Q: What does PET-OMat-S (machine-learned potential) give for BaRhCoSb2 [I-4m2]?
A: The bulk modulus K is 45 GPa.

Q: What does MACE-MPA-0 (machine-learned potential) give for titanium ruthenium silicide (TiRu5Si4) [P4/mmm]?
A: The bulk modulus K is 284 GPa.

Task: estimate the r2SCAN result for vanadium aluminum carbide (V6Al2C) [Immm].
Answer: bulk modulus K 194 GPa

Q: What does PBEsol give for calcium cobalt ruthenium germanide (CaCoRuGe2) [I-4m2]?
A: The bulk modulus K is 112 GPa.

Q: What does PBEsol give for magnesium mercury zinc telluride (MgHgZn2Te4) [R3m]?
A: The bulk modulus K is 43 GPa.

Q: What does PBEsol give for RbKBaSrBr6 [R3]?
A: The bulk modulus K is 17 GPa.

Q: What does SevenNet-0 (machine-learned potential) give for TaIr3Al2 [P4/mmm]?
A: The bulk modulus K is 252 GPa.

Task: estimate the PET-OMAD-S (machine-learned potential) result for lithium aluminum indium selenide (Li2AlInSe4) [I-4].
Answer: bulk modulus K 35 GPa

Task: estimate the MACE-MPA-0 (machine-learned potential) result for beryllium copper tin telluride (BeCu2SnTe4) [I-4].
Answer: bulk modulus K 48 GPa

Q: What does HSE06 give for CaGa2O4 [P21]?
A: The bulk modulus K is 69 GPa.

Q: What does PET-OMat-S+D3(BJ) (machine-learned potential) give for Cu2MnTiS2Se2 [Fmm2] (remark: not the ground state)?
A: The bulk modulus K is 76 GPa.

Q: What does PBEsol give for Rh4SbAs3Se4 [R3]?
A: The bulk modulus K is 146 GPa.